BiF2Cl, (001) film, around 14 Å in thickness, indices relative to the ordered structure's axes by MS-B86bl -> calculated direct gap Eg,dir 3.791 eV
BaScCuTe3 (P21/m), (001) surface, 9.2 Å film by HISS+SOC -> calculated direct gap Eg,dir 1.769 eV
TiGeN2O (Cc), (010) surface, 12.0 Å film by HSE06 hybrid DFT -> calculated direct gap Eg,dir 3.162 eV
CsClF2 (#58) by HSE06 hybrid DFT -> calculated direct gap Eg,dir 5.998 eV
InGa4As4Sb(010) surface (#44), film thickness 8.3 Å by DFT (PBEsol) -> calculated direct gap Eg,dir 0.659 eV
CaPb2Te3 (Immm), (010) surface, 12.8 Å film by HSE12 -> calculated direct gap Eg,dir 2.059 eV
ordered Sc0.75Al0.25N (#59) by HSE03 -> calculated direct gap Eg,dir 1.141 eV
MgSnPAs(010) surface (#9), film thickness 12.7 Å by r2SCAN meta-GGA -> calculated direct gap Eg,dir 1.433 eV
MgCd2ZnS4 (R3m), (11-20) surface, 6.0 Å film by r2SCAN meta-GGA -> calculated direct gap Eg,dir 2.646 eV
Sr2Ag2ZrS5(010) surface (#12), film thickness 3.9 Å by TASK -> calculated direct gap Eg,dir 4.086 eV
ZnTeMoO6 (#18) by DFT-LDA -> calculated direct gap Eg,dir 2.973 eV
GaAlAsSb(010) surface (#26), film thickness 14.4 Å by GLLB-SC -> calculated direct gap Eg,dir 0.718 eV
BaYAgSe3 (Cmcm), (110) surface, 8.1 Å film by DFT-LDA -> calculated direct gap Eg,dir 1.985 eV
LuAgTe2 (P-3m1), (10-10) surface, 11.1 Å film by HLE17 -> calculated direct gap Eg,dir 1.792 eV
ScBi2S4Cl (#12) by HISS -> calculated direct gap Eg,dir 3.270 eV
silicon monotelluride (SiTe) (#36), sheet, 1L by rVV10 -> calculated direct gap Eg,dir 0.198 eV
InAl2P2As (#8) by r2SCAN meta-GGA -> calculated direct gap Eg,dir 2.021 eV
Ba2SbSnP (P21/m) by HSE06 hybrid DFT -> calculated direct gap Eg,dir 0.890 eV
Ge9C (Imm2), (100) surface, 3.8 Å film by WC -> calculated direct gap Eg,dir 0.895 eV
Ba5P4(001) surface (#64), film thickness 4.2 Å by HSE06 hybrid DFT -> calculated direct gap Eg,dir 0.923 eV
KCaAs(100) surface (#129), film thickness 12.7 Å by HSE06 hybrid DFT -> calculated direct gap Eg,dir 1.596 eV
YLuO3(10-11) surface (#148), film thickness 9.3 Å by HSE06 hybrid DFT -> calculated direct gap Eg,dir 4.302 eV
Rb2ZrBr6(111) surface (#225), film thickness 6.1 Å by GW (G₀W₀@r²SCAN) -> calculated direct gap Eg,dir 6.243 eV
PtSiS (Pca21), (100) surface, 8.6 Å film by DFT (PBEsol) (remark: doubtful) -> calculated direct gap Eg,dir 0.169 eV